{"formula": "Y2Ni3B6", "sg": "Cmmm", "xc": "DFT (PBEsol)", "volume per atom [Å³ per atom]": 10.3}
{"formula": "Hf2TaMoNb2", "sg": "Imma", "xc": "DFT (PBEsol)", "volume per atom [Å³ per atom]": 18.3}
{"formula": "GaAl3P2As2", "sg": "Amm2, no. 38", "xc": "GFN1-xTB (tight binding)", "volume per atom [Å³ per atom]": 21.8}
{"formula": "Ag3AuSb4Te4", "sg": "Cm, no. 8", "xc": "r2SCAN meta-GGA", "volume per atom [Å³ per atom]": 28.9}
{"formula": "ScPt5As", "sg": "P4/mmm, no. 123", "xc": "r2SCAN meta-GGA", "volume per atom [Å³ per atom]": 16.2}
{"formula": "MgCu2SiTe3S", "sg": "Pc, no. 7", "xc": "MACE-MPA-0 (machine-learned potential)", "volume per atom [Å³ per atom]": 26.2}
{"formula": "Sn2BiSbSe6", "sg": "R3, no. 146", "xc": "rev-vdW-DF2", "volume per atom [Å³ per atom]": 28.9}
{"formula": "BaEuH2Cl2", "sg": "Imma, no. 74", "xc": "HSE06 hybrid DFT", "volume per atom [Å³ per atom]": 21.4}
{"formula": "Cu2HgSiS4", "sg": "Pmn21, no. 31", "xc": "DFT (PBEsol)", "volume per atom [Å³ per atom]": 18.8}
{"formula": "TlIn2N3O6", "sg": "C2, no. 5", "xc": "r2SCAN meta-GGA", "volume per atom [Å³ per atom]": 15.9}
{"formula": "Ca2MgAg3", "sg": "P-3m1", "xc": "r2SCAN+rVV10", "volume per atom [Å³ per atom]": 22.4}
{"formula": "HgMoNiIr", "sg": "I4/mmm, no. 139", "xc": "DFT (PBEsol)", "volume per atom [Å³ per atom]": 14.8}
{"formula": "Y2VIr2Rh", "sg": "C2/m, no. 12", "xc": "optPBE-vdW", "volume per atom [Å³ per atom]": 18.1}
{"formula": "SrCd2SbBi", "sg": "Cm, no. 8", "xc": "DFT (PBEsol)", "volume per atom [Å³ per atom]": 30.6}
{"formula": "CdHg3Ge2Te8", "sg": "C2, no. 5", "xc": "PET-MAD-S 1.6 (machine-learned potential)", "volume per atom [Å³ per atom]": 35.3}
{"formula": "In4TeSe2S", "sg": "Pm", "xc": "DFT-LDA", "volume per atom [Å³ per atom]": 29.3}